Calculated properties

Within r²SCAN, interstitial Be at the threading screw (c-type) dislocation in AlN [P63mc] (Burgers vector [0001], line along [0001], lowest core structure found, one defect per 10.0 Å of line) is found to have a nearest-neighbor distance of Be in bulk, q = +2 of 1.66 Å and a Löwdin partial charge of Be in the bulk for the +2 charge state of 1.62 e.